Relaxed structures from a DFT study of Al on Zr's site next to N on O's site in HfZrO4 (Pc); polar orthorhombic phase, Hf and Zr in alternate (001) planes, on the O site with 1 Hf and 2 Zr at a mean 2.11 Å

They can include metastable forms, forms that only their symmetry keeps from distorting, and reference structures, such as a clean host or a free molecule. Many lattices were held, and may come from another functional. Learned potentials proposed many of the starting structures, and made any amorphous part.

A supercell with the defect (1 Al, 24 Hf, 1 N, 95 O and 23 Zr atoms, charge -1, net moment 1 μB), relaxed in HSE06:
144
Lattice="-5.2731 -10.1022 5.0861 -5.25 5.0511 -10.1482 5.2808 -5.0511 -10.1641" pbc="T T T"
Al -0.338 -1.229 -17.56
O -1.405 -4.881 -16.479
O -1.407 0.116 -16.497
O -0.709 -2.198 -15.941
Hf -2.441 -6.242 -15.222
Hf 0.189 -3.858 -15.22
Hf -2.447 -1.19 -15.215
O -3.807 -5.221 -13.96
O -1.177 -4.869 -13.957
O -3.809 -0.175 -13.952
O -1.184 0.181 -13.973
O -4.535 -7.88 -13.432
O -1.899 -7.242 -13.444
O -4.549 -2.87 -13.412
O 0.706 -2.88 -13.402
O -1.921 -2.181 -13.415
Zr -2.771 -8.939 -12.696
Zr -5.404 -6.242 -12.682
Zr -0.132 -6.231 -12.684
Zr -2.772 -3.871 -12.677
Zr 2.49 -3.869 -12.68
Zr -0.151 -1.187 -12.692
Zr -2.773 1.19 -12.683
O -4.134 -10.341 -11.539
O -1.417 -9.936 -11.415
O -4.035 -5.242 -11.399
O 1.227 -5.229 -11.404
O -1.409 -4.879 -11.403
O 3.861 -4.867 -11.383
O -4.028 -0.169 -11.394
O -1.402 0.182 -11.415
O -3.354 -7.938 -10.864
O -5.99 -7.282 -10.897
O -0.719 -7.261 -10.879
O -3.343 -2.848 -10.869
O 1.916 -2.849 -10.88
O -5.977 -2.203 -10.865
O -0.716 -2.194 -10.872
O -3.341 2.214 -10.869
Hf -2.461 -11.291 -10.169
Hf -5.081 -8.985 -10.21
Hf 0.194 -8.923 -10.14
Hf -2.445 -6.25 -10.147
Hf 2.888 -6.238 -10.083
Hf -5.07 -3.872 -10.14
Hf 0.198 -3.871 -10.146
Hf -2.446 -1.159 -10.137
Hf -5.062 1.234 -10.121
O -3.833 -10.291 -8.936
O -1.19 -9.93 -8.894
O -3.807 -5.227 -8.884
O 1.477 -5.212 -8.886
O -6.437 -4.885 -8.89
O -1.175 -4.883 -8.887
O -3.817 -0.134 -8.866
O -6.433 0.209 -8.864
O -1.174 0.177 -8.899
O 4.197 -4.971 -8.825
O -4.552 -7.932 -8.37
O -4.547 -2.86 -8.351
O -7.176 -2.176 -8.355
O -1.923 -2.178 -8.353
O -1.932 -12.274 -8.34
O 0.706 -7.916 -8.347
O -7.187 -7.225 -8.34
O -1.92 -7.234 -8.349
O 3.342 -7.212 -8.26
O 0.716 -2.873 -8.348
N -4.596 2.39 -8.28
Zr -0.149 -11.302 -7.602
Zr -2.788 -8.926 -7.634
Zr 2.491 -8.908 -7.599
Zr -5.397 -6.255 -7.611
Zr -0.142 -6.235 -7.602
Zr -8.052 -3.862 -7.603
Zr -2.775 -3.864 -7.607
Zr 2.521 -3.884 -7.608
Zr -5.412 -1.177 -7.594
Zr -0.145 -1.185 -7.62
Zr -2.803 1.234 -7.58
O -4.041 -10.283 -6.357
O -9.315 -5.234 -6.367
O 1.209 -10.273 -6.333
O -1.414 -9.915 -6.337
O -4.034 -5.23 -6.327
O 1.217 -5.235 -6.329
O -6.664 -4.855 -6.334
O -1.409 -4.866 -6.329
O -4.057 -0.173 -6.321
O -1.401 0.176 -6.331
O -0.716 -12.307 -5.801
O -3.341 -7.905 -5.812
O 1.905 -7.914 -5.78
O -5.963 -7.256 -5.811
O -0.711 -7.244 -5.799
O 1.927 -2.865 -5.805
O -8.627 -2.824 -5.848
O -3.344 -2.841 -5.809
O -5.976 -2.2 -5.792
O -0.712 -2.196 -5.805
O -3.317 2.146 -5.703
Hf -2.434 -11.288 -5.083
Hf -5.075 -8.931 -5.079
Hf 0.179 -8.927 -5.069
Hf -7.693 -6.204 -5.076
Hf -2.442 -6.23 -5.066
Hf -5.063 -3.869 -5.06
Hf 0.185 -3.869 -5.074
Hf -2.451 -1.163 -5.076
Hf 0.196 -14.019 -5.03
O -8.906 -5.046 -3.947
O -3.817 -10.282 -3.826
O -1.194 -9.934 -3.811
O -3.777 -5.214 -3.797
O -6.364 -4.9 -3.801
O -1.171 -4.874 -3.804
O -3.823 -0.185 -3.796
O -1.194 0.19 -3.803
O -1.921 -12.308 -3.297
O -4.556 -7.919 -3.289
O -7.212 -7.219 -3.273
O -1.918 -7.24 -3.279
O -4.543 -2.861 -3.258
O 0.715 -2.857 -3.287
O -1.923 -2.183 -3.302
Zr -2.783 -8.922 -2.539
Zr -5.397 -6.238 -2.518
Zr -0.148 -6.231 -2.516
Zr -2.769 -3.846 -2.509
Zr -0.159 -1.177 -2.543
O -4.042 -10.283 -1.27
O -1.419 -9.923 -1.255
O -4.058 -5.219 -1.245
O -1.426 -4.887 -1.249
O -0.752 -2.224 -0.785
O -3.365 -7.888 -0.743
O -5.999 -7.26 -0.731
O -3.345 -2.85 -0.678
Hf -2.449 -11.286 0.006
Hf -5.09 -8.929 -0.003
Hf -2.457 -6.226 0.014
O -3.83 -10.271 1.243
O -3.825 -5.223 1.274
O -4.566 -7.911 1.772
